{"formula": "pair of neutral Br and Te atoms in vacuum", "case": "lowest electronic state found, positive if the Te end is positive", "xc": "scalar-relativistic r2SCAN", "dipole moment (0.7 Å apart) [D]": -2.03, "dipole moment (0.8 Å apart) [D]": -2.36, "dipole moment (0.9 Å apart) [D]": -2.03, "dipole moment (1 Å apart) [D]": -1.99, "dipole moment (1.1 Å apart) [D]": -2.09, "dipole moment (1.2 Å apart) [D]": -2.20}
{"formula": "pair of neutral Hf and Ir atoms in vacuum", "case": "lowest electronic state found, positive if the Ir end is positive", "xc": "scalar-relativistic r2SCAN", "dipole moment (1 Å apart) [D]": -3.53, "dipole moment (1.1 Å apart) [D]": -3.58, "dipole moment (1.2 Å apart) [D]": -3.47, "dipole moment (1.3 Å apart) [D]": -1.41, "dipole moment (1.4 Å apart) [D]": -1.39, "dipole moment (1.5 Å apart) [D]": -1.36}
{"formula": "gaseous Hf(OSiH2OSiH2Cl)CpCl2", "xc": "ωB97X-D3(BJ)", "dipole moment [D]": 2.94}
{"formula": "gaseous Mo(Me-amd)3", "case": "Me-amd: N,N'-dimethylacetamidinato", "xc": "PBE0-D3(BJ)", "dipole moment [D]": 0.06, "HOMO energy [eV]": -4.05, "calculated HOMO-LUMO gap [eV]": 3.72, "zero-point energy [kJ/mol]": 1028.0, "standard entropy at 298 K [J/(mol K)]": 773, "harmonic wavenumber of the strongest infrared band [cm-1]": 1596}
{"formula": "gaseous Al(tBu)Cl2", "xc": "PBE0-D3(BJ)", "dipole moment [D]": 2.21, "HOMO energy [eV]": -7.65, "calculated HOMO-LUMO gap [eV]": 6.66, "zero-point energy [kJ/mol]": 325.5, "standard entropy at 298 K [J/(mol K)]": 428, "harmonic wavenumber of the strongest infrared band [cm-1]": 588}
{"formula": "pair of neutral K and Ge atoms in vacuum", "case": "lowest electronic state found, positive if the Ge end is positive", "xc": "scalar-relativistic r2SCAN", "dipole moment (1.1 Å apart) [D]": -5.63, "dipole moment (1.2 Å apart) [D]": -5.85, "dipole moment (1.3 Å apart) [D]": -6.02, "dipole moment (1.4 Å apart) [D]": -6.16, "dipole moment (1.5 Å apart) [D]": -6.26, "dipole moment (1.6 Å apart) [D]": -6.34}
{"formula": "gaseous SnCl4(AsH3)", "xc": "PBE0-D3(BJ)", "dipole moment [D]": 1.46, "HOMO energy [eV]": -8.06, "calculated HOMO-LUMO gap [eV]": 4.94, "zero-point energy [kJ/mol]": 72.4, "standard entropy at 298 K [J/(mol K)]": 481, "harmonic wavenumber of the strongest infrared band [cm-1]": 2231}
{"formula": "gaseous P(SH)3", "case": "name: tris(sulfanyl)phosphine", "xc": "ωB97M-V without VV10//ωB97X-D3(BJ)", "dipole moment [D]": 1.60}
{"formula": "gaseous HfF3(OH)", "xc": "PBE0-D3(BJ)", "dipole moment [D]": 2.64, "HOMO energy [eV]": -10.31, "calculated HOMO-LUMO gap [eV]": 9.50, "zero-point energy [kJ/mol]": 47.4, "standard entropy at 298 K [J/(mol K)]": 359, "harmonic wavenumber of the strongest infrared band [cm-1]": 648}
{"formula": "pair of neutral Br and Tc atoms in vacuum", "case": "lowest electronic state found, positive if the Tc end is positive", "xc": "scalar-relativistic r2SCAN", "dipole moment (0.7 Å apart) [D]": -2.42, "dipole moment (0.8 Å apart) [D]": -2.41, "dipole moment (0.9 Å apart) [D]": -1.58, "dipole moment (1 Å apart) [D]": -0.39, "dipole moment (1.1 Å apart) [D]": -1.55, "dipole moment (1.2 Å apart) [D]": -1.36}
{"formula": "pair of neutral Cs and Au atoms in vacuum", "case": "lowest electronic state found, positive if the Au end is positive", "xc": "scalar-relativistic r2SCAN", "dipole moment (0.4 Å apart) [D]": -2.44, "dipole moment (0.45 Å apart) [D]": -3.23, "dipole moment (0.5 Å apart) [D]": -0.81, "dipole moment (0.6 Å apart) [D]": -2.48, "dipole moment (0.7 Å apart) [D]": -2.15, "dipole moment (0.8 Å apart) [D]": 1.35}
{"formula": "an isolated pair of neutral H and Fe atoms", "case": "lowest electronic state found, positive if the Fe end is positive", "xc": "scalar-relativistic r2SCAN", "dipole moment (0.6 Å apart) [D]": 1.21, "dipole moment (0.7 Å apart) [D]": 1.31, "dipole moment (0.8 Å apart) [D]": 1.39, "dipole moment (0.9 Å apart) [D]": 1.48, "dipole moment (1 Å apart) [D]": 1.60, "dipole moment (1.1 Å apart) [D]": 1.73}
{"formula": "gaseous Cr(mmp)3", "case": "mmp: 1-methoxy-2-methyl-2-propoxo", "xc": "PBE0-D3(BJ)", "dipole moment [D]": 2.94, "HOMO energy [eV]": -5.17, "calculated HOMO-LUMO gap [eV]": 4.84, "zero-point energy [kJ/mol]": 1262.9, "standard entropy at 298 K [J/(mol K)]": 726, "harmonic wavenumber of the strongest infrared band [cm-1]": 999}
{"formula": "gaseous MoO(CH2SiH2CH2SiH2Cl)Cl3", "xc": "ωB97X-D3(BJ)", "dipole moment [D]": 1.92}
{"formula": "gaseous NbF4(NCO)", "xc": "PBE0-D3(BJ)", "dipole moment [D]": 0.97, "HOMO energy [eV]": -10.09, "calculated HOMO-LUMO gap [eV]": 6.54, "zero-point energy [kJ/mol]": 59.2, "standard entropy at 298 K [J/(mol K)]": 401, "harmonic wavenumber of the strongest infrared band [cm-1]": 2374}
{"formula": "gaseous C2H6", "case": "name: ethane", "xc": "ωB97M-V without VV10//ωB97X-D3(BJ)", "dipole moment [D]": 0.00, "mean static electronic polarizability [Å³]": 4.28}
{"formula": "pair of neutral Ni and Rb atoms in vacuum", "case": "lowest electronic state found, positive if the Rb end is positive", "xc": "scalar-relativistic r2SCAN", "dipole moment (2 Å apart) [D]": 6.08, "dipole moment (2.2 Å apart) [D]": 6.42, "dipole moment (2.4 Å apart) [D]": 6.82}
{"formula": "gaseous [ZnH(OiPr)]2", "xc": "PBE0-D3(BJ)", "dipole moment [D]": 0.09, "HOMO energy [eV]": -7.60, "calculated HOMO-LUMO gap [eV]": 7.37, "zero-point energy [kJ/mol]": 550.4, "standard entropy at 298 K [J/(mol K)]": 525, "harmonic wavenumber of the strongest infrared band [cm-1]": 1166}
{"formula": "gaseous GeH(OH)2", "case": "name: hydridodihydroxogermanium", "xc": "ωB97M-V without VV10//ωB97X-D3(BJ)", "dipole moment [D]": 2.05}
{"formula": "gaseous ZrF4(NH3)", "xc": "PBE0-D3(BJ)", "dipole moment [D]": 5.31, "HOMO energy [eV]": -10.27, "calculated HOMO-LUMO gap [eV]": 9.40, "zero-point energy [kJ/mol]": 121.8, "standard entropy at 298 K [J/(mol K)]": 389, "harmonic wavenumber of the strongest infrared band [cm-1]": 653}
{"formula": "gaseous Ru(PF3)5", "xc": "PBE0-D3(BJ)", "dipole moment [D]": 0.01, "HOMO energy [eV]": -7.50, "calculated HOMO-LUMO gap [eV]": 6.11, "zero-point energy [kJ/mol]": 143.1, "standard entropy at 298 K [J/(mol K)]": 707}
{"formula": "pair of neutral Ne and P atoms in vacuum", "case": "lowest electronic state found, positive if the P end is positive", "xc": "scalar-relativistic r2SCAN", "dipole moment (0.1 Å apart) [D]": 3.67, "dipole moment (0.125 Å apart) [D]": 3.13, "dipole moment (0.15 Å apart) [D]": 2.63, "dipole moment (0.2 Å apart) [D]": 1.90, "dipole moment (0.25 Å apart) [D]": 1.52, "dipole moment (0.3 Å apart) [D]": 1.41}
{"formula": "gaseous SbClBr", "case": "name: bromochloroantimony", "xc": "ωB97M-V without VV10//ωB97X-D3(BJ)", "dipole moment [D]": 2.34}
{"formula": "gaseous Mg(iPr)2", "xc": "PBE0-D3(BJ)", "dipole moment [D]": 0.43, "HOMO energy [eV]": -5.58, "calculated HOMO-LUMO gap [eV]": 4.88, "zero-point energy [kJ/mol]": 481.4, "standard entropy at 298 K [J/(mol K)]": 435, "harmonic wavenumber of the strongest infrared band [cm-1]": 2976}
{"formula": "gaseous TeCl(OH)", "xc": "PBE0-D3(BJ)", "dipole moment [D]": 2.04, "HOMO energy [eV]": -6.46, "calculated HOMO-LUMO gap [eV]": 4.20, "zero-point energy [kJ/mol]": 38.9, "standard entropy at 298 K [J/(mol K)]": 308, "harmonic wavenumber of the strongest infrared band [cm-1]": 3865}
{"formula": "gaseous La(OSiMe3)3", "xc": "PBE0-D3(BJ)", "dipole moment [D]": 4.22, "HOMO energy [eV]": -7.46, "calculated HOMO-LUMO gap [eV]": 6.04, "zero-point energy [kJ/mol]": 901.8, "standard entropy at 298 K [J/(mol K)]": 785, "harmonic wavenumber of the strongest infrared band [cm-1]": 916}
{"formula": "gaseous HOF", "case": "name: hypofluorous acid", "xc": "ωB97M-V without VV10//ωB97X-D3(BJ)", "dipole moment [D]": 1.92}
{"formula": "gaseous CF3CHCHC(CF3)O", "xc": "PBE0-D3(BJ)", "dipole moment [D]": 0.74, "HOMO energy [eV]": -8.87, "calculated HOMO-LUMO gap [eV]": 5.60, "zero-point energy [kJ/mol]": 190.5, "standard entropy at 298 K [J/(mol K)]": 436}
{"formula": "gaseous [ZnHBr]2", "xc": "PBE0-D3(BJ)", "dipole moment [D]": 0.01, "HOMO energy [eV]": -8.18, "calculated HOMO-LUMO gap [eV]": 7.35, "zero-point energy [kJ/mol]": 38.3, "standard entropy at 298 K [J/(mol K)]": 380, "harmonic wavenumber of the strongest infrared band [cm-1]": 1956}
{"formula": "gaseous GaMe2(vinyl)", "xc": "PBE0-D3(BJ)", "dipole moment [D]": 0.03, "HOMO energy [eV]": -7.50, "calculated HOMO-LUMO gap [eV]": 6.37, "zero-point energy [kJ/mol]": 296.4, "standard entropy at 298 K [J/(mol K)]": 389, "harmonic wavenumber of the strongest infrared band [cm-1]": 582}
{"formula": "gaseous Si(NH2)3(CH2CH3)", "xc": "ωB97X-D3(BJ)", "dipole moment [D]": 0.83}
{"formula": "gaseous GaCl3(OH2)", "case": "name: aquatrichlorogallium", "xc": "ωB97M-V without VV10//ωB97X-D3(BJ)", "dipole moment [D]": 4.46}